Computed values

Formula; Space group; Method; Result
AgAu5In; C2/c; r²SCAN; "electric field gradient Vzz at Ag 8.17 ×10²¹ V/m²; asymmetry parameter η of the Ag EFG tensor 0.69; electric field gradient Vzz at In 15.4 ×10²¹ V/m²; asymmetry parameter η of the In EFG tensor 0.15; In quadrupolar coupling magnitude 287 MHz; highest-frequency In NQR line 47.8 MHz"
KAg2InCl6; R3; r²SCAN+rVV10; calculated lowest direct bandgap 2.23 eV
HfFeAcO5; C2/c, monoclinic; r²SCAN+U; "electric field gradient Vzz at Fe 3.45 ×10²¹ V/m²; asymmetry parameter η of the Fe EFG tensor 0.40; electric field gradient Vzz at Ac 61.0 ×10²¹ V/m²; asymmetry parameter η of the Ac EFG tensor 0.16; electric field gradient Vzz at Hf -27.7 ×10²¹ V/m²; asymmetry parameter η of the Hf EFG tensor 0.36"
SnVTi2; P4/mmm, tetragonal; r²SCAN; "minimum Ti–Ti interatomic distance 2.70 Å; nearest-neighbour bond length d(Ti–V) 2.76 Å; nearest-neighbour bond length d(Ti–Sn) 2.91 Å"